{"formula": "Ti2Mn2Ni2GaAl", "sg": "P-4m2", "xc": "PET-OMat-S (machine-learned potential)", "formation energy [eV per atom]": -0.40}
{"formula": "Hf5SSe5Te4", "sg": "P3m1", "xc": "r2SCAN", "remark": "doubtful: it includes the strain energy of another functional's geometry", "formation energy [eV per atom]": -1.34}
{"formula": "CoFeInTi", "sg": "F-43m", "xc": "MACE-MPA-0 (machine-learned potential)", "formation energy [eV per atom]": -0.14}
{"formula": "Pb3Sn2Se2Te3", "sg": "C2/m", "xc": "rVV10", "remark": "doubtful: it includes the strain energy of another functional's geometry", "formation energy [eV per atom]": -0.40}
{"formula": "AuPd5Sn6", "sg": "P-3m1", "xc": "PBEsol", "formation energy [eV per atom]": -0.50}
{"formula": "HLiSeZn", "sg": "R-3m", "xc": "LDA", "remark": "doubtful: it relaxed to a cell whose proportions differ from the given one's by over 8%", "formation energy [eV per atom]": -0.60}
{"formula": "Cs2WOBr5", "sg": "I4mm", "xc": "r2SCAN", "remark": "doubtful: a missing or small moment may come from starting with too little spin, or none", "formation energy [eV per atom]": -1.62}
{"formula": "Ag3Cu3La2Sr", "sg": "P-62m", "xc": "LAK", "remark": "doubtful: it includes the strain energy of another functional's geometry", "formation energy [eV per atom]": -0.13}
{"formula": "C11H24Cl6Ga2Te2", "sg": "P-1", "xc": "r2SCAN+D3(BJ)", "formation energy [eV per atom]": -0.39}
{"formula": "AgAl4CuNiPt", "sg": "Pmm2", "xc": "SOGGA", "formation energy [eV per atom]": -0.36}
{"formula": "scheelite-type MoO4Sr", "sg": "I41/a", "experimental value": "formation enthalpy = -370 kcal/mol (298 K)", "xc": "r2SCAN", "remark": "doubtful: it includes the strain energy of another functional's geometry", "formation energy [eV per atom]": -2.78}
{"formula": "Mo6P4Zr", "sg": "P-6m2", "xc": "PBEsol", "formation energy [eV per atom]": -0.66}